PBE gives silver replacing platinum (AgPt) in orthorhombic Ir₃Pt (Cmmm, No. 65) (1 out of 8) a lattice constant a of 5.504 Å, a lattice constant b of 7.790 Å, a lattice constant c of 2.764 Å, a mean distance from the doped site to its 12 nearest neighbours of 2.777 Å and a change in volume per atom of 0.261 %. PBEsol predicts that tetragonal BaSrHfZrO₆ (P4/nmm, No. 129) has a density of 6.895 g/cm³, a mean distance to the nearest neighbour of 2.228 Å, a lattice constant a of 5.860 Å, a lattice constant c of 8.286 Å, a mean distance from Hf to its 6 nearest neighbours of 2.062 Å and a mean distance from Zr to its 6 nearest neighbours of 2.082 Å. r2SCAN+D3(BJ)-ATM predicts that Cd substituting for Ga in GaAlNP (Pmm2) (1 in 8) has a density of states within about 0.4 eV of the Fermi level of 0.106 states/eV per atom. optB88-vdW gives Ga substituting for Si (10-fold site) in TiTaSi4 (F222) (1 in 24) a density of states within about 0.4 eV of the Fermi level of 0.266 states/eV per atom. PBE gives Mg2AlIn3S8 (R-3m) a formation energy of -0.90 eV per atom. HSE06@PBE gives a neutral vacant oxygen site (VO) (next to 2 Ge and 1 Sn) in monoclinic SnGe₂SiO₈ (C2/m, No. 12) (calculated in a cell of 36 atoms) a theoretical widest gap near the Fermi level of 3.713 eV and a theoretical gap between filled and empty levels of 3.713 eV. SevenNet-0 (machine-learned potential) predicts that tantalum replacing zirconium (TaZr) in hexagonal zirconium trichloride (ZrCl₃) (P6₃/mcm, No. 193) (1 out of 6) (remark: doubtful: it includes the strain energy of another functional's geometry) has a substitution energy of 2.18 eV. PBE predicts that orthorhombic HgGeSe₂ (Pmn2₁, No. 31) (remark: doubtful: it relaxed to a cell whose proportions differ from the given one's by over 8%) has a volume of 26.8 Å³ per atom. PBE gives a neutral F interstitial in KAuF4 (I4/mcm) (24-atom cell) a net spin moment of the cell of 1 μB and a largest spin moment on one atom of 0.406 μB. LDA predicts that the (112̄0) surface plane of rhombohedral PtAg₃Cu₄ (R3m, No. 160) (6.8 Å thick film) has a work function of 4.63 eV. HSE06@PBE predicts that a sheet of MoSSe (Cm) (2 layers) has a theoretical smallest direct gap of 1.972 eV. MACE-MPA-0 (machine-learned potential) predicts that tetragonal Na₂Zn (I4/mcm, No. 140) (remark: doubtful: it relaxed to a cell whose proportions differ from the given one's by over 8%) has a volume of 27.2 Å³ per atom.